Simulation summary

crystal & case & theory & remark & mean cation–anion bond length in cation layer 1 (numbered from the surface, average of the two faces) [Å] & mean cation–anion bond length in cation layer 2 (numbered from the surface, average of the two faces) [Å] & mean cation–anion bond length in cation layer 3 (numbered from the surface, average of the two faces) [Å] & mean cation–anion bond length in cation layer 4 (numbered from the surface, average of the two faces) [Å] \\
\hline
a free-standing (101) film of 8 cation layers cut from monoclinic (P21/c) ZrO2 & bare & r²SCAN+rVV10 & not checked against measurements & 2.036 & 2.125 & 2.140 & 2.141 \\